Calculated properties

AlPdY (space group No. 62); HSEsol; density of states within about 0.4 eV of the Fermi level 0.389 states/eV per atom
MgZrRhZn (space group F-43m), neutral Rh-on-Zr antisite, 32-atom cell; HSE06; density of states within about 0.4 eV of the Fermi level 0.425 states/eV per atom
AlCo₄Ti₃ (space group No. 123), Zn(Al) center, 1-in-4 replacement; r²SCAN+rVV10; density of states within about 0.4 eV of the Fermi level 0.395 states/eV per atom; spin polarisation near the Fermi level 80.07 %; net spin moment of the cell 10.83 μB; largest spin moment on one atom 1.158 μB
Pd5Cu5B2 (space group F-43m), neutral O interstitial, 24-atom cell; PBEsol+U; density of states within about 0.4 eV of the Fermi level 0.306 states/eV per atom
Ga₂Au₈Sb (space group No. 2), neutral V(Au) center (8-fold site), supercell of 33 atoms; PBEsol; density of states within about 0.4 eV of the Fermi level 0.305 states/eV per atom
Mo₃Ta₄ (space group No. 166), Ti(Ta) center (site 1 of 2), 1-in-16 replacement; OFR2; density of states within about 0.4 eV of the Fermi level 0.847 states/eV per atom
molybdenum (space group No. 229), Ti(Mo) center, 1-in-32 replacement; r2SCAN; density of states within about 0.4 eV of the Fermi level 0.570 states/eV per atom
Au₂SrP (space group No. 119); PBEsol; density of states within about 0.4 eV of the Fermi level 0.411 states/eV per atom
BaInTeO6 (space group P312), neutral Ba interstitial, 27-atom cell; optPBE-vdW; density of states within about 0.4 eV of the Fermi level 0.638 states/eV per atom
In₃Zr₅ (space group No. 193), neutral V(In) center, supercell of 32 atoms; r2SCAN; density of states within about 0.4 eV of the Fermi level 0.962 states/eV per atom
IrAl3 (space group Pnma), Si substituting for Al (site 1 of 2), 1 in 24; r2SCAN (remark: doubtful: it relaxed to a cell whose proportions differ from the given one's by over 8%); density of states within about 0.4 eV of the Fermi level 0.186 states/eV per atom
InSrBa₂ (space group No. 123), Eu(Sr) center, 1-in-8 replacement; PBEsol; density of states within about 0.4 eV of the Fermi level 1.189 states/eV per atom; spin polarisation near the Fermi level 8.46 %; net spin moment of the cell 7.449 μB; largest spin moment on one atom 7.206 μB
Sc₈SiAs₃Te₄ (space group No. 166), neutral As(Sc) center (next to 3 As and 3 Te), supercell of 32 atoms; LDA; density of states within about 0.4 eV of the Fermi level 0.396 states/eV per atom
Al₇MgBa₂ (space group No. 115), neutral V(Al) center (site 1 of 5), supercell of 30 atoms; r²SCAN+SOC; density of states within about 0.4 eV of the Fermi level 0.375 states/eV per atom
ordered Sn₀.₂₅Ge₀.₇₅ (space group No. 160), neutral V(Ge) center (site 3 of 6), supercell of 32 atoms; HSE06; density of states within about 0.4 eV of the Fermi level 0.095 states/eV per atom
La₆GeTe₃S₂ (space group No. 12); HSE06; density of states within about 0.4 eV of the Fermi level 0.372 states/eV per atom
Cu₄TiMg (space group No. 123); r2SCAN; density of states within about 0.4 eV of the Fermi level 0.462 states/eV per atom; spin polarisation near the Fermi level 16.03 %; largest spin moment on one atom 0.458 μB
Sn₄AuPt₂ (space group No. 166), Al(Sn) center (6-fold site), 1-in-16 replacement; HSE06; density of states within about 0.4 eV of the Fermi level 0.286 states/eV per atom
Zr₂HfS₃Te₃ (space group No. 1), Se(S) center (next to 2 Hf and 1 Zr), 1-in-12 replacement; rev-vdW-DF2; density of states within about 0.4 eV of the Fermi level 0.227 states/eV per atom
TiMo3S5Se3 (space group Cm), N substituting for Se (site 2 of 3), 1 in 6; LDA; density of states within about 0.4 eV of the Fermi level 0.389 states/eV per atom
Pd₂Ca₃ (space group No. 148), neutral Bᵢ center, supercell of 30 atoms; PBEsol; density of states within about 0.4 eV of the Fermi level 0.456 states/eV per atom
Zr3V2C5 (space group C2/m); HISS; density of states within about 0.4 eV of the Fermi level 0.278 states/eV per atom
Hg₃Th (space group No. 194), Ag(Hg) center, 1-in-18 replacement; HSE06; density of states within about 0.4 eV of the Fermi level 0.454 states/eV per atom
CaZnSn (space group F-43m), neutral Ca-on-Sn antisite, 24-atom cell; PBEsol; density of states within about 0.4 eV of the Fermi level 0.298 states/eV per atom
Mg2Ir2Ga (space group P4/mbm); r2SCAN; density of states within about 0.4 eV of the Fermi level 0.204 states/eV per atom
Nb₂HfSr₃O₉ (space group No. 123), neutral V(O) center (site 2 of 4), supercell of 30 atoms; HSE06; density of states within about 0.4 eV of the Fermi level 0.153 states/eV per atom
BiInAu (space group No. 156), neutral Auᵢ center, supercell of 36 atoms; HSE12s; density of states within about 0.4 eV of the Fermi level 0.349 states/eV per atom
YSrSb (space group No. 139), P(Sb) center, 25% P doping; r2SCAN; density of states within about 0.4 eV of the Fermi level 0.918 states/eV per atom
Ti₃As (space group No. 82), Ge(As) center, 25% Ge doping; PBEsol; density of states within about 0.4 eV of the Fermi level 0.949 states/eV per atom
Rh₉MoTi₂ (space group No. 123), neutral V(Ti) center, supercell of 48 atoms; PBEsol; density of states within about 0.4 eV of the Fermi level 0.831 states/eV per atom
Ir₆WNb (space group No. 187), neutral V(Ir) center (site 1 of 2), supercell of 24 atoms; r2SCAN; density of states within about 0.4 eV of the Fermi level 0.469 states/eV per atom
CoPd4 (space group C2/m); r²SCAN+rVV10 (remark: doubtful: the cells may be in different spin or electronic states, so their differences needn't come from the stated change); density of states within about 0.4 eV of the Fermi level 1.108 states/eV per atom